Task: estimate the collision theory for hard spheres 5 Å across result for Zr(N(CH$_3$)$_2$)4 + OH → Zr(CH$_3$NCH$_2$)(N(CH$_3$)$_2$)3 + H$_2$O in the gas phase (remark: not checked against measurements; no saddle was found, and the real rate may be far lower).
Answer: log10 of an upper bound on the rate constant in cm³ molecule⁻¹ s⁻¹ (100 °C, high-pressure limit) -9.3, log10 of an upper bound on the rate constant in cm³ molecule⁻¹ s⁻¹ (200 °C, high-pressure limit) -9.2, log10 of an upper bound on the rate constant in cm³ molecule⁻¹ s⁻¹ (300 °C, high-pressure limit) -9.2 and log10 of an upper bound on the rate constant in cm³ molecule⁻¹ s⁻¹ (400 °C, high-pressure limit) -9.1

Q: What does collision-limit rate theory on PBE0-D3(BJ)//ωB97X-D3(BJ) give for the gas-phase ligand exchange Ni(CH2CHCH2)2 + Ga(CH3)3 → Ni(CH2CHCH2)(CH3) + Ga(CH2CHCH2)(CH3)2 (remark: not checked against measurements; no saddle was found, and the real rate may be far lower)?
A: The log10 of an upper bound on the rate constant in cm³ molecule⁻¹ s⁻¹ (100 °C, high-pressure limit) is -28.0, the log10 of an upper bound on the rate constant in cm³ molecule⁻¹ s⁻¹ (200 °C, high-pressure limit) is -23.6, the log10 of an upper bound on the rate constant in cm³ molecule⁻¹ s⁻¹ (300 °C, high-pressure limit) is -20.7 and the log10 of an upper bound on the rate constant in cm³ molecule⁻¹ s⁻¹ (400 °C, high-pressure limit) is -18.7.

Q: What does collision-limit rate theory on PW6B95-D3(BJ)//ωB97X-D3(BJ) give for the protolytic elimination of HCl from TaH(CH$_3$)$_3$Cl + H$_2$ to form TaH$_2$(CH$_3$)$_3$ in the gas phase (remark: the same calculation in ωB97M-V missed its lab check on rates; no saddle was found, and the real rate may be far lower)?
A: The log10 of an upper bound on the rate constant in cm³ molecule⁻¹ s⁻¹ (100 °C, high-pressure limit) is -31.1, the log10 of an upper bound on the rate constant in cm³ molecule⁻¹ s⁻¹ (200 °C, high-pressure limit) is -26.1, the log10 of an upper bound on the rate constant in cm³ molecule⁻¹ s⁻¹ (300 °C, high-pressure limit) is -22.8 and the log10 of an upper bound on the rate constant in cm³ molecule⁻¹ s⁻¹ (400 °C, high-pressure limit) is -20.5.

Q: What does collision theory for hard spheres 5 Å across give for the gas-phase formation of IrCl₂I and AlClI₂ from IrCl₃ and AlI₃ via ligand exchange (remark: not checked against measurements; no saddle was found, and the real rate may be far lower; the pair may be trapped as a complex)?
A: The log10 of an upper bound on the rate constant in cm³ molecule⁻¹ s⁻¹ (100 °C, high-pressure limit) is -9.8, the log10 of an upper bound on the rate constant in cm³ molecule⁻¹ s⁻¹ (200 °C, high-pressure limit) is -9.7, the log10 of an upper bound on the rate constant in cm³ molecule⁻¹ s⁻¹ (300 °C, high-pressure limit) is -9.7 and the log10 of an upper bound on the rate constant in cm³ molecule⁻¹ s⁻¹ (400 °C, high-pressure limit) is -9.6.

Task: estimate the collision-limit rate theory on ωB97M-V//ωB97X-D3(BJ) result for the exchange reaction Ga(C$_2$H$_5$)$_2$F(g) + Zn(C$_2$H$_5$)$_2$(g) → Ga(C$_2$H$_5$)$_3$(g) + Zn(C$_2$H$_5$)F(g) (remark: not checked against measurements; no saddle was found, and the real rate may be far lower).
Answer: log10 of an upper bound on the rate constant in cm³ molecule⁻¹ s⁻¹ (100 °C, high-pressure limit) -12.0, log10 of an upper bound on the rate constant in cm³ molecule⁻¹ s⁻¹ (200 °C, high-pressure limit) -11.5, log10 of an upper bound on the rate constant in cm³ molecule⁻¹ s⁻¹ (300 °C, high-pressure limit) -11.2 and log10 of an upper bound on the rate constant in cm³ molecule⁻¹ s⁻¹ (400 °C, high-pressure limit) -11.0

Q: What does collision-limit rate theory on PBE0-D3(BJ)//ωB97X-D3(BJ) give for the gas-phase ligand exchange Ni(CH2CHCH2)Cp + Al(N(CH3)2)3 → Ni(N(CH3)2)Cp + Al(CH2CHCH2)(N(CH3)2)2 (remark: not checked against measurements; no saddle was found, and the real rate may be far lower; one step's saddle wasn't found in DFT; needs a change of spin, so may be far slower)?
A: The log10 of an upper bound on the rate constant in cm³ molecule⁻¹ s⁻¹ (100 °C, singlet path, high-pressure limit) is -21.7, the log10 of an upper bound on the rate constant in cm³ molecule⁻¹ s⁻¹ (200 °C, singlet path, high-pressure limit) is -18.6, the log10 of an upper bound on the rate constant in cm³ molecule⁻¹ s⁻¹ (300 °C, singlet path, high-pressure limit) is -16.6 and the log10 of an upper bound on the rate constant in cm³ molecule⁻¹ s⁻¹ (400 °C, singlet path, high-pressure limit) is -15.2.

Q: What does collision-limit rate theory on CCSD(T)//ωB97X-D3(BJ) give for the protolytic elimination of HF from Nb(NH$_2$)$_2$F$_3$ + NH$_3$ to form Nb(NH$_2$)$_3$F$_2$ in the gas phase (remark: the same calculation in ωB97M-V missed its lab check on rates; no saddle was found, and the real rate may be far lower; a second search found a slower path, over a saddle)?
A: The log10 of an upper bound on the rate constant in cm³ molecule⁻¹ s⁻¹ (100 °C, high-pressure limit) is -21.2, the log10 of an upper bound on the rate constant in cm³ molecule⁻¹ s⁻¹ (200 °C, high-pressure limit) is -18.7, the log10 of an upper bound on the rate constant in cm³ molecule⁻¹ s⁻¹ (300 °C, high-pressure limit) is -17.0 and the log10 of an upper bound on the rate constant in cm³ molecule⁻¹ s⁻¹ (400 °C, high-pressure limit) is -15.9.

Task: estimate the collision-limit rate theory on r2SCAN-D4//ωB97X-D3(BJ) result for gas-phase ZnCl$_2$ + CH$_3$CH(CH$_3$)OH ⟶ Zn(CH$_3$CH(CH$_3$)O)Cl + HCl (remark: the same calculation in ωB97M-V missed its lab check on rates; no saddle was found, and the real rate may be far lower).
Answer: log10 of an upper bound on the rate constant in cm³ molecule⁻¹ s⁻¹ (100 °C, high-pressure limit) -21.1, log10 of an upper bound on the rate constant in cm³ molecule⁻¹ s⁻¹ (200 °C, high-pressure limit) -18.7, log10 of an upper bound on the rate constant in cm³ molecule⁻¹ s⁻¹ (300 °C, high-pressure limit) -17.2 and log10 of an upper bound on the rate constant in cm³ molecule⁻¹ s⁻¹ (400 °C, high-pressure limit) -16.1

Task: estimate the collision-limit rate theory on ωB97M-V//ωB97X-D3(BJ) result for the exchange reaction WH$_3$(O)Cl(g) + BH$_3$(g) → WH$_4$(O)(g) + BH$_2$Cl(g) (remark: not checked against measurements; no saddle was found, and the real rate may be far lower; the pair may be trapped as a complex).
Answer: log10 of an upper bound on the rate constant in cm³ molecule⁻¹ s⁻¹ (100 °C, high-pressure limit) -21.5, log10 of an upper bound on the rate constant in cm³ molecule⁻¹ s⁻¹ (200 °C, high-pressure limit) -18.8, log10 of an upper bound on the rate constant in cm³ molecule⁻¹ s⁻¹ (300 °C, high-pressure limit) -16.9 and log10 of an upper bound on the rate constant in cm³ molecule⁻¹ s⁻¹ (400 °C, high-pressure limit) -15.7

Q: What does collision-limit rate theory on CCSD(T)//ωB97X-D3(BJ) give for the gas-phase protolysis Mo(NH2)3Cl + NH3 → Mo(NH2)4 + HCl (remark: the same calculation in ωB97M-V missed its lab check on rates; no saddle was found, and the real rate may be far lower; needs a change of spin, so may be far slower)?
A: The log10 of an upper bound on the rate constant in cm³ molecule⁻¹ s⁻¹ (100 °C, singlet path, high-pressure limit) is -22.7, the log10 of an upper bound on the rate constant in cm³ molecule⁻¹ s⁻¹ (200 °C, singlet path, high-pressure limit) is -20.2, the log10 of an upper bound on the rate constant in cm³ molecule⁻¹ s⁻¹ (300 °C, singlet path, high-pressure limit) is -18.6 and the log10 of an upper bound on the rate constant in cm³ molecule⁻¹ s⁻¹ (400 °C, singlet path, high-pressure limit) is -17.4.

Q: What does collision-limit rate theory on ωB97M-V//ωB97X-D3(BJ) give for the gas-phase protolysis Ni(acac)2 + HN(CH3)2 → Ni(N(CH3)2)(acac) + Hacac (Hacac: acetylacetone (enol), acac: acetylacetonate) (remark: this method missed its lab check on rates; no saddle was found, and the real rate may be far lower; a ground state's spin is unsure)?
A: The log10 of an upper bound on the rate constant in cm³ molecule⁻¹ s⁻¹ (100 °C, high-pressure limit) is -25.1, the log10 of an upper bound on the rate constant in cm³ molecule⁻¹ s⁻¹ (200 °C, high-pressure limit) is -21.5, the log10 of an upper bound on the rate constant in cm³ molecule⁻¹ s⁻¹ (300 °C, high-pressure limit) is -19.2 and the log10 of an upper bound on the rate constant in cm³ molecule⁻¹ s⁻¹ (400 °C, high-pressure limit) is -17.6.

Q: What does collision-limit rate theory on PBE0-D3(BJ)//ωB97X-D3(BJ) give for the gas-phase ligand exchange Ir(cod)Cp + AlCl3 → Ir(cod)Cl + AlCpCl2 (cod: 1,5-cyclooctadiene) (remark: not checked against measurements; no saddle was found, and the real rate may be far lower; one step's saddle wasn't found in DFT)?
A: The log10 of an upper bound on the rate constant in cm³ molecule⁻¹ s⁻¹ (100 °C, high-pressure limit) is -28.2, the log10 of an upper bound on the rate constant in cm³ molecule⁻¹ s⁻¹ (200 °C, high-pressure limit) is -23.9, the log10 of an upper bound on the rate constant in cm³ molecule⁻¹ s⁻¹ (300 °C, high-pressure limit) is -21.0 and the log10 of an upper bound on the rate constant in cm³ molecule⁻¹ s⁻¹ (400 °C, high-pressure limit) is -19.0.

Task: estimate the collision theory for hard spheres 5 Å across result for the gas-phase abstraction Rh(EtCp)(CO)2 + Cl → Rh(cyclo[C(CHCH3)CHCHCHCH])(CO)2 + HCl (remark: not checked against measurements; no saddle was found, and the real rate may be far lower).
Answer: log10 of an upper bound on the rate constant in cm³ molecule⁻¹ s⁻¹ (100 °C, high-pressure limit) -9.4, log10 of an upper bound on the rate constant in cm³ molecule⁻¹ s⁻¹ (200 °C, high-pressure limit) -9.4, log10 of an upper bound on the rate constant in cm³ molecule⁻¹ s⁻¹ (300 °C, high-pressure limit) -9.3 and log10 of an upper bound on the rate constant in cm³ molecule⁻¹ s⁻¹ (400 °C, high-pressure limit) -9.3

Q: What does collision-limit rate theory on PW6B95-D3(BJ)//ωB97X-D3(BJ) give for the protolytic elimination of HCl from TiHCl$_3$ + H$_2$ to form TiH$_2$Cl$_2$ in the gas phase (remark: the same calculation in ωB97M-V missed its lab check on rates; no saddle was found, and the real rate may be far lower)?
A: The log10 of an upper bound on the rate constant in cm³ molecule⁻¹ s⁻¹ (100 °C, high-pressure limit) is -34.1, the log10 of an upper bound on the rate constant in cm³ molecule⁻¹ s⁻¹ (200 °C, high-pressure limit) is -28.5, the log10 of an upper bound on the rate constant in cm³ molecule⁻¹ s⁻¹ (300 °C, high-pressure limit) is -24.8 and the log10 of an upper bound on the rate constant in cm³ molecule⁻¹ s⁻¹ (400 °C, high-pressure limit) is -22.3.

Task: estimate the collision-limit rate theory on ωB97M-V//ωB97X-D3(BJ) result for the gas-phase protolysis Co(acac)2 + (CH3)2NNH2 → Co(CH3N(CH3)NH)(acac) + Hacac (Hacac: acetylacetone (enol), acac: acetylacetonate) (remark: this method missed its lab check on rates; no saddle was found, and the real rate may be far lower; a ground state's spin is unsure).
Answer: log10 of an upper bound on the rate constant in cm³ molecule⁻¹ s⁻¹ (100 °C, high-pressure limit) -26.7, log10 of an upper bound on the rate constant in cm³ molecule⁻¹ s⁻¹ (200 °C, high-pressure limit) -22.7, log10 of an upper bound on the rate constant in cm³ molecule⁻¹ s⁻¹ (300 °C, high-pressure limit) -20.1 and log10 of an upper bound on the rate constant in cm³ molecule⁻¹ s⁻¹ (400 °C, high-pressure limit) -18.3

Q: What does collision-limit rate theory on ωB97M-V//ωB97X-D3(BJ) give for the gas-phase protolysis Ni(tmeda)Cl2 + HN(CH3)2 → Ni(N(CH3)2)(tmeda)Cl + HCl (tmeda: tetramethylethylenediamine) (remark: this method missed its lab check on rates; no saddle was found, and the real rate may be far lower)?
A: The log10 of an upper bound on the rate constant in cm³ molecule⁻¹ s⁻¹ (100 °C, high-pressure limit) is -31.5, the log10 of an upper bound on the rate constant in cm³ molecule⁻¹ s⁻¹ (200 °C, high-pressure limit) is -27.1, the log10 of an upper bound on the rate constant in cm³ molecule⁻¹ s⁻¹ (300 °C, high-pressure limit) is -24.2 and the log10 of an upper bound on the rate constant in cm³ molecule⁻¹ s⁻¹ (400 °C, high-pressure limit) is -22.1.